{"compound": "NbMoO₄", "space_group": "P2₁2₁2, #18", "method": "r²SCAN+U with independent particles and r²SCAN+U's gap, at long wavelengths", "long-wave birefringence by independent particles": 0.081, "long-wave refractive index by independent particles": 2.59}
{"compound": "YCu₂O₄", "space_group": "C2/c, #15", "method": "r²SCAN+U with independent particles and r²SCAN+U's gap, at long wavelengths", "long-wave birefringence by independent particles": 0.819, "long-wave refractive index by independent particles": 2.80}